Task: estimate the PBEsol result for rhombohedral KAsF6 (space group R-3) (under uniaxial strain of -1.5% in the [0001] direction).
Answer: lowest optical phonon frequency at Γ (imaginary shown as negative) 22.41 cm^-1, mean electronic dielectric constant ε∞ 2.002, n_avg (long-wavelength limit, mean over directions) 1.415 and signed birefringence (nε − nω) 0.018

Task: estimate the HSE06+D3(BJ) result for WMo3Se8 (space group P-6m2).
Answer: lowest optical phonon frequency at Γ (imaginary shown as negative) 23.62 cm^-1

Q: What does LDA give for hexagonal Rb2Ga2SiGe (space group P-6m2) (+3% equibiaxial strain in (0001))?
A: The lowest optical phonon frequency at Γ (imaginary shown as negative) is 46.89 cm^-1.

Task: estimate the rVV10 result for tetragonal CuH2N (space group P-421m).
Answer: lowest optical phonon frequency at Γ (imaginary shown as negative) -313.7 cm^-1

Q: What does HISS give for tetragonal Zr2AgGa (space group P4/mmm)?
A: The lowest optical phonon frequency at Γ (imaginary shown as negative) is 104.6 cm^-1.

Q: What does PBEsol give for rhombohedral Ba2SrW2O9 (space group R-3m) (shear strain of +3.38% between the [1-100] and [0001] directions)?
A: The lowest optical phonon frequency at Γ (imaginary shown as negative) is -31.65 cm^-1, the mean electronic dielectric constant ε∞ is 4.932 and the n_avg (long-wavelength limit, mean over directions) is 2.221.

Task: estimate the PBEsol result for rhombohedral WAu5 (space group R32).
Answer: lowest optical phonon frequency at Γ (imaginary shown as negative) 40.17 cm^-1, ρph(300 K) in the ab plane 106.1 uOhm cm, c-axis resistivity due to electron-phonon scattering at 300 K 54.58 uOhm cm, λep 0.551 and mean free path of electrons at 300 K 2.558 nm

Q: What does PET-OMAD-S+D3(BJ) (machine-learned potential) give for rhombohedral Ga5NP4 (space group R3m)?
A: The lowest optical phonon frequency at Γ (imaginary shown as negative) is 52.52 cm^-1.

Task: estimate the PBEsol result for orthorhombic Zn6SeSTe4 (space group I222) (-1.6% equibiaxial strain in (010)).
Answer: lowest optical phonon frequency at Γ (imaginary shown as negative) 41.71 cm^-1

Q: What does PET-MAD-S 1.6 (machine-learned potential) give for Ta2WCN2 (space group Amm2)?
A: The lowest optical phonon frequency at Γ (imaginary shown as negative) is 129.7 cm^-1.

Q: What does PBEsol give for Rb2Li2PbO4 (space group C2/m)?
A: The lowest optical phonon frequency at Γ (imaginary shown as negative) is 54.55 cm^-1, the mean electronic dielectric constant ε∞ is 4.096 and the n_avg (long-wavelength limit, mean over directions) is 2.024.

Q: What does r2SCAN+rVV10 give for rhombohedral VS2 (space group R-3m) (remark: not the ground state; doubtful)?
A: The lowest optical phonon frequency at Γ (imaginary shown as negative) is 231.2 cm^-1.

Task: estimate the SevenNet-0 (machine-learned potential) result for YMnCo4 (space group F-43m).
Answer: lowest optical phonon frequency at Γ (imaginary shown as negative) 99.67 cm^-1

Q: What does PET-OMAD-S (machine-learned potential) give for tetragonal TaNbCu3Ru3 (space group P4mm)?
A: The lowest optical phonon frequency at Γ (imaginary shown as negative) is 102.0 cm^-1.

Task: estimate the SevenNet-0 (machine-learned potential) result for Al8P4As3Sb (space group P3m1) (-2.25% uniaxial strain along [11-20]).
Answer: lowest optical phonon frequency at Γ (imaginary shown as negative) 31.66 cm^-1

Task: estimate the optB86b-vdW result for orthorhombic Cl (space group Cmce) (pressure: 8 GPa).
Answer: lowest optical phonon frequency at Γ (imaginary shown as negative) 77.13 cm^-1